Calculated properties

rev-vdW-DF2 predicts that an atomically thin sheet of Hf2S2TeSe has an electron affinity of 5.08 eV.
r2SCAN+rVV10 predicts that a sheet of Sn4GeS5Se5 (space group Cm) (1 layer) (remark: doubtful) has an electron affinity of 5.63 eV.